Computed values

Formula & Space group & System & Theory & Remark & Result \\
\hline
an interstitial O2 molecule in amorphous In-Zn oxide (In:Zn = 5:1) & - & Fermi level at the conduction band minimum, against O2 gas & HISS & a learned potential made the glass; not checked against measurements, and a related check on crystals missed; without dispersion & site-to-site standard deviation of the formation energy E$_f$ in the 0 charge state (sites beside voids) 0.27 eV; site-to-site standard deviation of the formation energy E$_f$ in the -1 charge state (sites beside voids) 0.41 eV; site-to-site standard deviation of the formation energy E$_f$ in the -2 charge state (sites beside voids) 0.49 eV \\
a-Si$_3$N$_4$ surface bearing 4.3 NH$_2$ groups and 4.3 NH groups per nm² & - & reaction N-H* + Si(nPr)Cl3 → N-Si(nPr)Cl2* + HCl (Si(nPr)Cl3 = trichloro(propyl)silane), surface cell area 1.16 nm², p = 10 Pa & transition-state theory on optB88-vdW//r2SCAN+rVV10 & r2SCAN+rVV10 missed its lab check on sticking probabilities; its edge-sharing tetrahedra may be unusually reactive; one patch of a glass that a learned potential made; the slab has a lower form & log10 of the site-normalised net rate (s⁻¹) at 150 °C, parallel reactions not considered -0.9; log10 of the site-normalised net rate (s⁻¹) at 250 °C, parallel reactions not considered -1.3; log10 of the site-normalised net rate (s⁻¹) at 350 °C, parallel reactions not considered -1.5; log10 of the site-normalised net rate (s⁻¹) at 450 °C, parallel reactions not considered -1.7 \\
C$_6$H$_{15}$NO$_3$ binding to [Al(H$_2$O)$_6$]³⁺ in water (giving [Al(C$_6$H$_{16}$NO$_3$)(OH)(H$_2$O)$_4$]³⁺ + H$_2$O) & - & ligand, in any protonation state: triethanolamine & ωB97M-V/SMD//B3LYP-D4 with 12 explicit outer waters & this method missed its lab check; the method's mean absolute error on like measurements is 1.8 log units & log stability constant (log₁₀ K) at 25 °C 4.4; Δ$_r$G⦵(25 °C) -24.9 kJ/mol \\
Co(0001) with a top layer of composition Co0.75Cr0.25 & - & - & RPBE & the added element's arrangement is assumed & vacuum work function 4.63 eV \\
isolated neutral F–Co atom pair & - & lowest state found, E(AB) − E(A) − E(B) & scalar-relativistic ωB97M-V & not checked against measurements & E$_{int}$ at R = 0.4 Å 952.7 eV; E$_{int}$ at R = 0.45 Å 659.6 eV; E$_{int}$ at R = 0.5 Å 464.9 eV; E$_{int}$ at R = 0.6 Å 245.4 eV; E$_{int}$ at R = 0.7 Å 139.6 eV; E$_{int}$ at R = 0.8 Å 83.08 eV \\
P21/c ZrO$_2$ with 18.8% of the cations replaced by Fe, charge-balanced by O vacancies at 4.69% site concentration & - & stress-free, Zr$_{26}$Fe$_6$O$_{61}$ SQS supercell, one configuration & DFT-LDA & not checked against measurements; an electronic state is unsure & energy referenced to the polar Pca21 structure -54.4 meV per formula unit \\
3-atom Rh cluster on TiN(111), with a full layer of O in the places of the next N, and H on one O in three & - & lowest-energy 2D structure, lying flat & r2SCAN+rVV10 & its magnetic state differs between methods; an idealized termination & r$_{min}$(Rh-Rh) within the cluster 2.38 Å; nearest-neighbour distance to surface O 2.11 Å; Q$_{Bader}$ of the cluster 0.39 e; cluster net spin magnetic moment from Hirshfeld analysis 4.9 μ_B; cluster adhesion energy referenced to the unrelaxed gas-phase cluster in its supported shape (positive means bound) 2.37 eV \\
amorphous InGaZnO$_4$ & - & H atom (neighbours Zn at 1.97 Å (which has 4 O); nearest O at 2.06 and 2.45 Å) with the most spin in its sphere at interstitial H (charge 0; as H on metal; nearest metals Zn at 2.0 Å, Ga at 2.5 Å, Zn at 2.6 Å, Ga at 2.8 Å and Ga at 3.2 Å) & LAK on r2SCAN geometries & a learned potential made the glass; the structure isn't a minimum in HSE06; this form is never the stable one in HSE06 & s-projected atomic spin population (PAW sphere) 0.295 electrons \\
gas-phase ion-pair formation e⁻ + BMeBr2 → BBr2⁺ + CH3⁻ + e⁻ & - & - & B2GP-PLYP-D3(BJ)//ωB97X-D3(BJ) & not checked against measurements & thermochemical threshold at 0 K 11.50 eV \\
clean W(110) & - & reaction Hf(NO3)4 → HfN4O12* (with its ring open) at a full inhibitor layer of acetic acid (bound by AcOH → C2H3O2* + ½ H2; 7.4 per nm²), less one molecule per cell,, 1.48 nm² surface unit cell & r2SCAN+rVV10 & an unconfirmed saddle; the inhibitors move aside, over an unknown barrier & transition-state Bader charge of the reacting N atom 0.54 e; transition-state Bader charge of the reacting O atom -0.71 e \\
hydrogen-terminated silicon (111) with one Si-H bond per top-layer atom & - & etch step (*Si)3Si• + PF5(g) → (*Si)3SiF + PF4(g) (the dangling bond taking F from PF5), 1.15 nm² supercell & transition-state theory on HSE06-D3(BJ)//r2SCAN+rVV10 & this method missed its lab check on barriers; semilocal DFT tends to lower or remove radicals' barriers & log₁₀ of the barrier-crossing rate (s⁻¹ per free site) from the gas phase at 25 °C and 1 Torr -10.8; log₁₀ of the barrier-crossing rate (s⁻¹ per free site) from the gas phase at 250 °C and 1 Torr -5.0; log₁₀ of the barrier-crossing rate (s⁻¹ per free site) from the gas phase at 600 °C and 1 Torr -1.7; log₁₀ of the surface reaction rate constant k (s⁻¹) from the adsorbed state at 25 °C -3.9; log₁₀ of the surface reaction rate constant k (s⁻¹) from the adsorbed state at 250 °C 3.3; log₁₀ of the surface reaction rate constant k (s⁻¹) from the adsorbed state at 600 °C 7.2 \\
zinc-blende Ge$_{0.5}$Si$_{0.5}$ & F$\bar{4}$3m, cubic & interstitial Al atom (Al$_{i}$), ordered structure, +1 charge state, defect concentration 1×10²⁰ cm⁻³, electron-phonon scattering neglected & HSE06 (partly with r2SCAN force constants) + T-matrix and Boltzmann transport & the same calculation in r2SCAN missed its lab check on dopants that give free carriers; from a small supercell, whose images affect the defect strongly; the real, disordered material conducts heat much less well & suppression of the phonon thermal conductivity at 300 K 45 %; thermal resistivity increment ΔW (300 K) 6.1 m K/kW \\
ZnSe & F-43m & 90° Shockley partial, Burgers vector 1/6⟨112⟩, line along ⟨110⟩, glide plane (111), core structure: glide set, unreconstructed, dipole array with cores 19 Å apart & dielectric-dependent r2SCAN hybrid on r2SCAN geometries & the same calculation in HSE06 missed its lab check & highest occupied electronic state of the two cores, referenced to the bulk valence band edge (bulk E$_g$ = 2.83 eV) 1.50 eV; lowest unoccupied level relative to the bulk VBM (over both cores, bulk band gap 2.83 eV) 2.47 eV \\
one Hf atom filling a single Si vacancy in the uppermost plane of the Co/Si-terminated CoSi (100) facet & - & - & r2SCAN+rVV10 on rescaled rev-vdW-DF2 geometries & the same calculation in rev-vdW-DF2 missed its lab check on pure metals; the slab may have a lower magnetic state & energy change on moving the impurity to this site from an equivalent site 4.4 Å below the surface -1.02 eV \\
an adlayer of CN on Al-terminated γ-TiAl(110) & - & 1.37 nm² cell & rev-vdW-DF2 & the surface itself rearranges; lies above a mixture of thinner and denser layers in rev-vdW-DF2; may be far too high, as forms that rebuild the surface were set aside & electron work function at a surface coverage of 11.7 nm⁻² 5.16 eV; mean atoms-in-molecules (Bader) net charge per adsorbate at 11.7 per square nanometre -2.26 e \\
amorphous In-Ga-Zn oxide (In:Ga:Zn = 1:3:6) & - & O atom (neighbours Ga at 1.85 Å (which has 4 O), Zn at 1.93 Å (4 O), Zn at 1.98 Å (4 O); H at 2.18 Å; 2.18 Å from the defect) at interstitial H (charge 0; as H on metal; nearest metals Zn at 1.8 Å, Zn at 1.8 Å, Ga at 2.9 Å, Ga at 2.9 Å and Zn at 3.2 Å) & HSE06 on r2SCAN geometries & a learned potential made the glass; the structure isn't a minimum in HSE06; this form is never the stable one in HSE06 & s-projected atomic spin population (PAW sphere) 0.007 electrons; p-projected spin density integrated over the atomic PAW sphere 0.189 electrons \\
the Ru vacancy on Al-terminated CsCl-type RuAl(111) & - & ideal cut, lowest-energy termination & r2SCAN meta-GGA & not checked against measurements; this ideal face wouldn't be stable in equilibrium; uses lower magnetic states in which it wasn't relaxed & effective formation energy, measured from the perfectly stoichiometric bulk crystal at 300 °C -0.13 eV \\
gas-phase reaction BiH2(NiPr2) → BiH2 + NiPr2 & - & - & a collision-limit estimate on CCSD(T)//PBE0-D3(BJ) & not checked against measurements & log10 k$_∞$ (s⁻¹), upper bound, 200 °C 1.3; log10 k$_∞$ (s⁻¹), upper bound, 300 °C 4.3; log10 k$_∞$ (s⁻¹), upper bound, 400 °C 6.4 \\
polar Pca2₁ HfO$_2$ containing Fe on 6.25% of cation sites together with compensating O-site vacancies on 1.56% of O sites & - & σ = 0, Hf$_{30}$Fe$_2$O$_{63}$ SQS (one configuration), homogeneous P reversal through P4_2/nmc & r2SCAN+rVV10 & not checked against measurements; the tetragonal structure is distorted & energy barrier for polarization reversal 61.1 meV per formula unit; energy offset of the reversed-polarization state from the starting state, without dopant migration 5.7 meV per formula unit; spontaneous polarization P$_s$ (half the switched charge along c) 50.1 μC/cm2 \\
bare, unpassivated (110) NiAl & - & C atom (in CO; bonded to O, and to Ni of the surface) of reacted Cr(CO)6 (split into C5CrO5 (on Al and Ni) and CO (on Ni)), adsorbate coverage of 1.08 per nm² & r2SCAN on r2SCAN+rVV10 geometries & other products may be lower & Bader charge on C in the ground state 0.90 e; QTAIM charge of C in the presence of the core hole, including the hole's charge 0.20 e; number of electrons gained by the adsorbate on core-hole formation from Bader analysis, which overestimates the charge transfer 1.12 \\
gas-phase protolysis MoH2Cp2 + HI → MoHCp2I + H2 & - & - & transition-state theory with Eckart tunneling on PW6B95-D3(BJ)//ωB97X-D3(BJ) & the same calculation in ωB97M-V missed its lab check on rates & log10 of the bimolecular rate constant in cm³/(molecule·s) at 100 °C (high-pressure limit) -21.5; log10 of the bimolecular rate constant in cm³/(molecule·s) at 200 °C (high-pressure limit) -19.7; log10 of the bimolecular rate constant in cm³/(molecule·s) at 300 °C (high-pressure limit) -18.5; log10 of the bimolecular rate constant in cm³/(molecule·s) at 400 °C (high-pressure limit) -17.6 \\
Sc(CH3C(CH2)CH3)I2 adsorbed on Al/Sc-terminated Al3Sc(111) & - & - & rev-vdW-DF2 & this method missed its lab check & ΔE$_{form}$ (ref. Sc(s), CH$_4$(g), HI(g), H$_2$(g)) -2.81 eV \\
bare Ir(111) & - & N atom (bonded to 2 C and Zr, and to Ir of the surface; one of 3 alike) of intact adsorbed ZrCp(NMe2)3, coverage 0.98 per nm² & PBEsol ΔSCF on r2SCAN+rVV10 geometries & its lab check passed, but had no case like this; at best metastable, as a reacted form is lower & N 1s BE (vs. E$_F$, one-point calibration to experiment) 398.98 eV \\
Ru & P6$_3$/mmc, hexagonal & niobium solute on a ruthenium site at an edge ⟨a⟩ dislocation on the basal plane, 1/3⟨11-20⟩(0001) slip system, line direction ξ = ⟨1-100⟩, 1 defect per 9.3 Å of line length & DFT (PBEsol) & - & d$_{NN}$(Nb) at the dislocation core 2.51 Å; Löwdin atomic charge of Nb at the dislocation core 0.22 e; distance of the lowest-energy site from the dislocation core centre 1.8 Å; excess Voronoi volume of the lowest-energy site, evaluated in the undecorated dislocation core 8.9 % \\